Computed values

InF3(01-12), reaction In* + F* + Zn(C2H5)2(g) → In(C2H5)* + ZnF(C2H5)(g) at a top In atom (originally bonded to 6 F), 1.17 nm² cell; r2SCAN+rVV10 (remark: not checked against measurements; a state may be metastable); reaction energy of the ligand's uptake: 0.21 eV